Calculated properties

Crystal & Space group & System & Method & Remark & Result \\
\hline
MgPtGa₃ & #107 & (1 0 0) surface plane, 3.8 Å thick film & r²SCAN & - & mean distance to the nearest neighbour 2.483 Å; distance between the film's outermost nuclei 2.433 Å; shortest distance between two atoms 2.439 Å \\
ScZrRuIn & #99 & Ti dopant on a Sc site, 1 in every 8 substituted & HSE06 & doubtful: it includes the strain energy of another functional's geometry & substitution energy 0.82 eV \\